Calculated properties

## monoclinic CaLaAgSe3 (calcium lanthanum silver selenide) [P2_1/m, No. 11], neutral Ag vacancy (V_Ag), 24-atom cell, chemical potentials of the pure elements
MACE-MPA-0 (machine-learned potential) results
formation enthalpy: 0.08 eV

## Y3Te2S2 [C2/m]
DFT (r2SCAN) results
a-axis lattice constant: 13.34 Å
cell parameter along the b axis: 4.034 Å
c lattice constant: 7.370 Å
density: 4.958 g cm⁻³
average nearest-neighbor distance: 2.854 Å
cell angle beta (conventional cell): 98.07 deg